Simulation summary

| formula | symmetry | case | method | remark | result |
|---|---|---|---|---|---|
| V$_6$Mo$_2$Mn (001) | No. 12 | 18.9 Å thick film | MS1 | doubtful: it includes the strain energy of another functional's geometry | E$_{surf}$ 3.2 J/m2 |
| NbRuC | P4/nmm | - | r2SCAN+SOC | - | D(E) averaged from about 0.4 eV below to about 0.4 eV above E$_F$ 0.595 states/eV per atom |
| hexagonal diamond Si | P63/mmc | W substituting for Si, 1 in 36 | DFT (PBEsol) | - | a 3.839 Å; c lattice constant 6.350 Å; average of the 4 shortest interatomic distances from the doping site 2.426 Å; ΔV/V (per-atom volumes) 0.784 % |
| Pt3Sn4 | C2/m | (110) surface, 8.0 Å film | DFT (LDA) | doubtful: it includes the strain energy of another functional's geometry | E$_{surf}$ 1.2 J/m2 |
| Zr$_2$Ga (10-10) | No. 194 | 12.5 Å thick film | r2SCAN+rVV10 | - | E$_{surf}$ 2.2 J/m2 |
| zinc telluride | - | Ir$_\text{Zn}$ defect, 1 out of 16 | DFT (r2SCAN) | doubtful: two programs disagree under PBEsol | average of the 4 shortest interatomic distances from the doping site 2.623 Å |
| YAg$_2$In | - | (110) slab, thickness ≈ 10 Å, Au substituted for the outermost Ag | rev-vdW-DF2 | - | D(E) averaged from about 0.2 eV below to about 0.2 eV above E$_F$ 0.488 states/eV per atom |
| Pt$_3$Cu$_2$Al$_3$ | No. 99 | Au$_\text{Cu}$ defect (next to 8 Al and 4 Pt), 1 out of 8 | r2SCAN+rVV10 | - | energy of substitution -0.3 eV |
| Pb$_2$CdTeSe$_2$ | No. 5 | - | DFT (PBEsol) | doubtful: it relaxed to a cell whose proportions differ from the given one's by over 8% | calculated bandgap 0.1 eV |
| HfVGa | - | (100) slab, ca. 9 Å thick, in the ordered crystal's own setting, outermost Ga sites occupied by Si | DFT (PBEsol) | - | E$_{vac}$ − E$_F$ 4.0 eV |
| Mg$_2$LaNbN$_4$ | No. 31 | Ce$_\text{La}$ defect, 1 out of 4 | hybrid DFT (HSE06) | - | calculated occupied-unoccupied gap 1.959 eV; total spin moment m$_s$ of the cell 1 μ_B; maximum site-projected spin moment 0.961 μ_B |
| Sr$_2$Ir$_4$SnSb$_3$ | No. 115 | neutral Sb$_\text{Ir}$ defect (site 3 of 3), supercell of 30 atoms | DFT (r2SCAN) | - | mean radial shift ⟨Δr⟩ of the defect's first neighbours (negative if inward) 0.235 Å; maximum change in position of a host atom 0.660 Å |
| In4AlAsSb4 | Imm2 | - | revPBE0+SOC | - | calculated largest energy gap near the Fermi level 0.823 eV; calculated occupied-unoccupied gap 0.823 eV |
| Sc3HfCu2 | P4/mmm | - | DFT (PBEsol) | - | D(E) averaged from about 0.2 eV below to about 0.2 eV above E$_F$ 0.893 states/eV per atom; VRH shear modulus G 44.36 GPa; Hill-averaged Young's modulus 114.4 GPa; elastic constant C$_{11}$ 143.9 GPa; elastic constant C$_{12}$ 62.67 GPa; elastic constant C$_{13}$ 67.90 GPa |
| BeZn$_3$SeTe$_3$ (010) | No. 8 | 10.3 Å thick film | PBEsol+D3(BJ) | - | valence band maximum below the vacuum level 5.4 eV |
| trigermanium tetranitride | No. 141 | Mn$_\text{Ge}$ defect (6-fold site), 1 out of 12 | MACE-MPA-0 (machine-learned potential) | - | energy of substitution -0.2 eV |
| W$_3$SiGe$_5$ | No. 5 | - | optB88-vdW | - | mixing enthalpy with respect to P6222 WSi$_2$ and P6222 WGe$_2$ 17.82 meV/atom |
| Mo$_4$Cr$_3$ (100) | No. 139 | 4.5 Å thick film | DFT (LDA) | doubtful: it includes the strain energy of another functional's geometry | E$_{surf}$ 3.6 J/m2 |
| Zn$_2$BiSbN$_4$ | No. 31 | - | DFT (PBEsol) | - | average volume per atom 14 Å³/atom |
| TiPt$_2$Al$_4$ (10-11) | No. 166 | 10.9 Å thick film | MVS | - | D(E) averaged from about 0.2 eV below to about 0.2 eV above E$_F$ 0.425 states/eV per atom; electron spin polarization in an energy window around E$_F$ 30.38 %; maximum site-projected spin moment 0.878 μ_B |
| YPtZnAl$_2$ (100) | No. 107 | 6.1 Å thick film | DFT (r2SCAN) | - | avg. NN distance r$_{NN}$ 2.576 Å; slab thickness between the outermost nuclei 4.211 Å; smallest interatomic separation 2.406 Å |
| SnPtS$_2$Se$_2$ | No. 8 | two-dimensional structure, N = 4 layers | HSE06+D3 | doubtful | valence band maximum below the vacuum level 5.0 eV |
| vanadium(III) oxyfluoride (001) | No. 92 | 7.6 Å thick film | DFT (r2SCAN) | - | calculated bandgap 0.3 eV |
| Ta$_3$TiC$_2$Sn$_2$ | No. 156 | neutral v$_\text{C}$ defect (next to 6 Ta), supercell of 32 atoms | hybrid DFT (HSE06) | - | D(E) averaged from about 0.4 eV below to about 0.4 eV above E$_F$ 0.419 states/eV per atom |